Calculated properties

Within DFT (r2SCAN), BaAg2SiS4 in I222 is found to have a NLO coefficient d_powder of 5.11 pm/V, a largest nonlinear optical coefficient d with fundamental and second harmonic polarised in the same direction of 6.98 pm/V and a Miller δ of 0.052 pm/V.
Co2O(PO4) in I4_1/amd was studied in r2SCAN+U, where its average vibrational frequency of the cobalt atoms equals 227 1/cm, its average vibrational frequency of the phosphorus atoms equals 635 1/cm and its average vibrational frequency of the oxygen atoms equals 475 1/cm.